Relaxed structures from a DFT study of tricarbonyl(1,3-cyclohexadiene)ruthenium adsorbed on amorphous Si3N4 with 4.3 NH2 and 4.3 NH per nm²

They can include metastable forms and reference structures, such as a clean host or a free molecule. Learned potentials proposed many of the starting structures, and made any amorphous part.

A slab (C9H36N46O3RuSi31), relaxed in r2SCAN+rVV10 with the first 39 atoms held:
126
Lattice="10.7284 0 0 0.5929 10.8538 0 0 0 30" pbc="T T F"
H 2.188 4.547 5
H 5.754 2.33 5.18
H 10.494 4.261 5.169
H 3.997 7.335 5.398
H 6.981 8.052 5.417
H 3.483 2.948 5.589
H 6.258 10.457 5.727
H 5.228 4.859 5.786
Si 1.007 4.577 5.898
H 1.956 8.568 6.009
H 10.335 1.802 6.179
N 3.734 6.919 6.282
Si 5.192 1.868 6.478
N 3.711 2.662 6.536
N 8.811 6.255 6.483
H 2.967 10.382 6.474
N 5.474 0.144 6.553
H 8.732 0.884 6.606
H 11.187 8.916 6.608
N 0.959 6.191 6.706
Si 7.428 7.49 6.714
N 8.138 0.096 6.828
Si 4.791 5.75 6.882
Si 2.231 7.385 6.867
N 10.335 8.554 7.019
N 1.193 3.546 7.276
Si 10.277 6.88 7.401
N 3.258 10.443 7.433
Si 10.619 2.415 7.501
N 6.178 6.616 7.522
Si 6.697 0.455 7.707
N 6.376 2.136 7.84
Si 2.889 3.427 7.774
Si 9.291 9.658 7.783
Si 8.696 4.95 7.914
N 7.897 8.588 7.904
N 9.094 3.269 7.985
N 3.942 4.813 8.137
N 2.371 7.853 8.543
Si 2.265 0.795 8.617
N 0.543 1.142 8.562
Si 3.485 9.259 8.63
Si 7.494 3.03 8.84
N 9.799 5.965 8.786
N 7.275 4.743 8.893
N 3.08 2.263 9
N 4.979 8.624 8.995
Si 6.635 8.921 9.034
Si 6.421 6.2 9.217
N 7.101 10.532 9.342
N 9.645 10.531 9.308
Si 3.917 5.093 9.822
N 3.429 10.558 9.808
Si 10.524 0.275 9.895
Si 1.97 7.065 10.101
N 7.015 7.601 10.113
N 5.01 6.279 10.244
N 2.294 5.341 10.271
Si 10.04 5.742 10.445
N 7.781 2.46 10.46
Si 8.428 10.342 10.502
Si 3.652 2.447 10.627
N 4.636 3.791 10.607
Si 4.714 7.94 10.617
N 0.967 9.687 10.599
N 10.526 4.108 10.807
N 0.387 7.051 10.757
N 3.04 7.997 11.133
N 4.739 1.265 11.242
N 10.473 1.358 11.271
Si 9.427 2.779 11.273
N 8.972 8.864 11.347
Si 4.376 10.705 11.265
Si 1.456 4.257 11.392
Si 10.645 8.577 11.407
H 5.045 4.06 11.494
N 8.731 6.028 11.509
Si 7.933 7.517 11.537
Si 6.446 1.772 11.551
N 2.222 2.695 11.586
N 5.238 9.271 11.614
Si 2.146 9.366 11.824
N 7.376 0.379 11.891
Si 1.261 1.398 12.228
H 8.585 5.322 12.224
N 2.936 10.833 12.314
H 5.912 9.166 12.364
H 7.898 10.689 12.737
N 6.205 2.795 12.898
N 8.996 3.242 12.891
N 0.862 8.809 12.866
N 1.538 4.963 12.96
N 7.084 7.694 13.044
H 6.825 3.553 13.136
H 1.092 5.861 13.078
H 5.293 2.868 13.318
H 6.414 6.97 13.278
H 8.493 2.545 13.427
H 9.83 3.485 13.416
H 0.994 8.1 13.573
H 1.305 4.348 13.729
N 0.772 1.819 13.834
O 4.654 5.66 13.807
H 7.719 7.802 13.827
H 4.367 9.411 14.101
H 10.676 1.33 14.158
H 1.505 1.697 14.522
C 4.098 6.306 14.578
H 2.055 9.854 15.013
C 4.159 9.309 15.159
O 0.468 6.403 15.611
C 1.556 6.765 15.703
H 6.039 8.43 15.69
C 2.863 9.556 15.672
Ru 3.331 7.421 15.934
C 5.095 8.775 16.101
C 2.695 9.231 17.059
H 1.677 9.256 17.438
C 3.817 6.394 17.463
C 5.168 9.363 17.494
H 5.753 10.29 17.457
H 5.715 8.681 18.147
C 3.763 9.638 18.052
H 3.645 10.702 18.288
O 4.138 5.839 18.414
H 3.608 9.098 18.988

A slab (C9H36N46O3RuSi31), relaxed in r2SCAN+rVV10 with the first 39 atoms held:
126
Lattice="10.7284 0 0 0.5929 10.8538 0 0 0 30" pbc="T T F"
H 2.188 4.547 5
H 5.754 2.33 5.18
H 10.494 4.261 5.169
H 3.997 7.335 5.398
H 6.981 8.052 5.417
H 3.483 2.948 5.589
H 6.258 10.457 5.727
H 5.228 4.859 5.786
Si 1.007 4.577 5.898
H 1.956 8.568 6.009
H 10.335 1.802 6.179
N 3.734 6.919 6.282
Si 5.192 1.868 6.478
N 3.711 2.662 6.536
N 8.811 6.255 6.483
H 2.967 10.382 6.474
N 5.474 0.144 6.553
H 8.732 0.884 6.606
H 11.187 8.916 6.608
N 0.959 6.191 6.706
Si 7.428 7.49 6.714
N 8.138 0.096 6.828
Si 4.791 5.75 6.882
Si 2.231 7.385 6.867
N 10.335 8.554 7.019
N 1.193 3.546 7.276
Si 10.277 6.88 7.401
N 3.258 10.443 7.433
Si 10.619 2.415 7.501
N 6.178 6.616 7.522
Si 6.697 0.455 7.707
N 6.376 2.136 7.84
Si 2.889 3.427 7.774
Si 9.291 9.658 7.783
Si 8.696 4.95 7.914
N 7.897 8.588 7.904
N 9.094 3.269 7.985
N 3.942 4.813 8.137
N 2.371 7.853 8.543
Si 2.262 0.795 8.617
N 0.539 1.136 8.56
Si 3.485 9.261 8.629
Si 7.498 3.029 8.835
N 9.799 5.964 8.786
N 7.274 4.74 8.893
N 3.072 2.264 9.002
N 4.979 8.625 8.999
Si 6.638 8.917 9.039
Si 6.423 6.199 9.216
N 7.102 10.53 9.343
N 9.647 10.519 9.314
Si 3.917 5.098 9.824
N 3.428 10.559 9.807
Si 10.528 0.263 9.897
Si 1.962 7.072 10.102
N 7.035 7.589 10.098
N 5.011 6.284 10.249
N 2.292 5.348 10.27
Si 10.035 5.742 10.445
N 7.792 2.453 10.45
Si 8.426 10.334 10.507
Si 3.652 2.452 10.627
N 4.631 3.796 10.601
Si 4.701 7.946 10.616
N 0.97 9.675 10.603
N 10.522 4.104 10.801
N 11.107 7.054 10.758
N 3.034 7.992 11.148
N 4.741 1.271 11.243
N 10.485 1.353 11.269
Si 9.436 2.769 11.265
Si 4.378 10.707 11.263
Si 1.449 4.264 11.384
Si 10.638 8.577 11.422
N 8.961 8.86 11.368
Si 6.456 1.77 11.531
H 5.093 4.018 11.478
N 8.729 6.021 11.514
Si 7.922 7.508 11.54
N 2.225 2.708 11.597
N 5.26 9.278 11.588
Si 2.143 9.371 11.842
N 7.385 0.383 11.894
Si 1.268 1.401 12.233
H 8.581 5.319 12.23
N 2.945 10.836 12.316
H 5.783 9.125 12.444
H 7.858 10.669 12.72
N 6.22 2.872 12.811
N 9.017 3.203 12.901
N 1.512 5.01 12.936
N 0.853 8.827 12.871
H 1.142 5.948 13.007
N 7.041 7.648 13.031
H 6.958 3.471 13.149
H 6.386 6.907 13.253
H 8.586 2.444 13.418
H 9.865 3.445 13.407
H 5.454 2.751 13.451
H 3.806 6.112 13.639
H 1.226 4.449 13.729
H 0.929 8.237 13.685
N 0.786 1.838 13.837
H 7.63 7.8 13.84
H 3.42 3.677 14.042
H 10.72 1.313 14.184
C 4.328 5.606 14.446
H 1.532 1.733 14.515
C 4.1 4.229 14.682
H 7.186 5.705 15.233
C 5.125 6.263 15.44
H 5.171 7.347 15.381
H 6.823 3.476 15.645
C 4.705 3.706 15.875
C 6.375 5.584 15.963
O 1.519 7.814 16.004
H 4.415 2.698 16.159
C 6.126 4.091 16.229
C 2.188 6.895 16.163
Ru 3.309 5.364 16.372
C 1.825 4.211 16.712
O 0.96 3.483 16.909
H 6.707 6.087 16.873
H 6.314 3.85 17.276
C 3.913 5.626 18.167
O 4.353 5.773 19.214
